solid Cr(C15H22)(CO)3 (C15H22 has SMILES Cc1ccc2c(c1)C(C)(C)CCCC2C), crystal of discrete molecules, P212121, 4 f.u. per primitive cell by rev-vdW-DF2 → average Cr-C bond distance 2.094 Å, shortest intermolecular O···H distance 2.34 Å, shortest intermolecular C···H distance 2.67 Å, shortest intermolecular d(H···H) 2.22 Å